First-principles data

| Compound | Functional | Remark | Result |
|---|---|---|---|
| amorphous Hf0.5Zr0.5O1.22N0.52 on GaN | r2SCAN | a learned potential made the glass | mass density of the insulator 7.466 g/cm3; insulator's high-frequency relative permittivity ε∞ 5.390 |
| Si/Ge₀.₅₃₁₂₅Si₀.₄₆₈₇₅, pseudomorphic on Si(001) | HSE06 with spin–orbit coupling | - | CBM of Ge0.53125Si0.46875 relative to Si 0.186 eV; VBM of Si relative to Ge0.53125Si0.46875 -0.550 eV; calculated band gap of Si 1.123 eV; calculated band gap of Ge0.53125Si0.46875 0.758 eV |
| cubic KBr(110) with a SiC(110) (F-43m) overlayer | r2SCAN+rVV10 with HSE06 band edges | - | VBM of SiC relative to KBr 2.22 eV; CBM of SiC relative to KBr -1.08 eV |
| MoSi₂N₄/GeSe heterobilayer | r2SCAN+rVV10 with HSE06 band edges | - | CBM of MoSi₂N₄ relative to GeSe -0.469 eV |
| P4/nmm ThOTe(001) on Fd-3m Si(100) | r2SCAN+rVV10 with HSE06 band edges | - | VBM of ThOTe relative to Si -0.42 eV; CBM of ThOTe relative to Si -1.00 eV |
| tetragonal CdGeAs₂(101)/tetragonal CdSiAs₂(101), coincidence cell 2 | r2SCAN+rVV10 | - | separation work 1.49 J m⁻²; distance between the closest film and substrate atoms 2.35 angstrom; interface dipole potential step -0.02 eV |
| Pmn21 Cu3AsS4(110) on 4H SiC(10-10) | r2SCAN+rVV10 | - | separation work 2.04 J m⁻²; shortest nearest-neighbor distance across the interface 1.87 angstrom; interface dipole barrier 0.01 eV |
| Fd-3m Ge(110) on I-42d CuAlSe2(110) | r2SCAN+rVV10 with dielectric-dependent hybrid r2SCAN band edges | not checked against measurements | VBM of Ge relative to CuAlSe₂ 1.38 eV; CBM of Ge relative to CuAlSe₂ -0.57 eV |
| Hf(0001) deposited on bixbyite-type In₂O₃(110) | r2SCAN+rVV10 | the interface didn't stay intact | interfacial distance -0.45 angstrom |
| Hf/InGaAs₂(110) Schottky contact | r2SCAN with HSE06 band edges | this method failed a lab check: a barrier's change between two contacts on one III–V crystal; this method failed a lab check: a barrier's change between two nitrides or other such compounds on Si or Ge | Schottky barrier height for electrons -0.05 eV; Schottky barrier height for holes 0.57 eV |
| Ia-3 Sc2O3(110) on Pmc21 ScAlN2(110) [wurtzite (10-10)] | r2SCAN+rVV10 | - | separation work 2.38 J m⁻²; shortest nearest-neighbor distance across the interface 1.87 angstrom; interface dipole barrier -0.17 eV |
| γ′-Cu₃Al(001)/orthorhombic perovskite NaMgF₃(010) | r2SCAN+rVV10 | - | shortest nearest-neighbor distance across the interface 1.92 angstrom; interface dipole barrier 1.32 eV |